Calculated properties

According to r²SCAN+rVV10, an unsupported (111) nanosheet comprising 10 cationic layers of orthorhombic Pca21-Hf0.5Zr0.5O2 ([001] polar axis, Hf and Zr on alternating atomic planes, coverage per 45 Å² of 1 OH⁻ (positive face) and 1 H⁺ (negative face)) (remark: not checked against measurements) has a mean bond length of O bound to 2 cations (at the polarization's positive face) of 2.02 Å, a mean Bader charge of O bound to 2 cations (at the polarization's positive face) of -1.28 e, a mean bond length of O bound to 3 cations (at the polarization's positive face) of 2.18 Å, a mean Bader charge of O bound to 3 cations (at the polarization's positive face) of -1.33 e, a mean bond length of O bound to 4 cations (at the polarization's positive face) of 2.19 Å and a mean Bader charge of O bound to 4 cations (at the polarization's positive face) of -1.35 e.